First-principles data

Calculations on CoNiPd (space group P3m1) with MACE-MPA-0 (machine-learned potential) yield a lowest zone-center optical phonon frequency (negative if imaginary) of 98.93 cm⁻¹.

Calculations on Hf4CN2 (space group I4/mmm) with PET-OMat-S (machine-learned potential) yield a lowest zone-center optical phonon frequency (negative if imaginary) of 123.5 cm⁻¹.

With MACE-MPA-0 (machine-learned potential), we obtain for CCaO (space group I4mm) a lowest zone-center optical phonon frequency (negative if imaginary) of 114.6 cm⁻¹.

Calculations on Cl$_{2}$CuNa (space group P3m1) with PET-OMAD-S+D3(BJ) (machine-learned potential) yield a lowest zone-center optical phonon frequency (negative if imaginary) of 24.76 cm⁻¹.

Calculations on HfVO4 (space group Pc) with PET-OMat-S (machine-learned potential) yield a lowest zone-center optical phonon frequency (negative if imaginary) of 121.1 cm⁻¹.

Calculations on ordered Sc$_{0.5}$In$_{0.5}$N (space group Pmmn) with PET-MAD-S 1.6 (machine-learned potential) yield a lowest zone-center optical phonon frequency (negative if imaginary) of 120.9 cm⁻¹.

Calculations on SnGeBi4Te8 (space group Cm) with PET-OMAD-S+D3(BJ) (machine-learned potential) yield a lowest zone-center optical phonon frequency (negative if imaginary) of 32.80 cm⁻¹.

Calculations on CoNiPt (space group Imm2) with EAM (force field) yield a lowest zone-center optical phonon frequency (negative if imaginary) of 122.0 cm⁻¹.